Calculated properties

2H-WSe₂, Ag-for-W substitution by DD-RSH-CAM -> nearest-neighbour Ag–Se distance, charge state +1 2.61 Å, magnitude of the Ag displacement from its lattice site for defect charge +1 0.29 Å, nearest-neighbour Ag–Se distance, charge state 0 2.56 Å, magnitude of the Ag displacement from its lattice site for defect charge 0 0.44 Å, nearest-neighbour Ag–Se distance, charge state -1 2.60 Å, magnitude of the Ag displacement from its lattice site for defect charge -1 0.39 Å
zinc-blende ZnSe, Ag-for-Zn substitution by DD-RSH-CAM -> nearest-neighbour Ag–Se distance, charge state 0 2.54 Å, magnitude of the Ag displacement from its lattice site for defect charge 0 0.02 Å, nearest-neighbour Ag–Se distance, charge state -1 2.54 Å, magnitude of the Ag displacement from its lattice site for defect charge -1 0.06 Å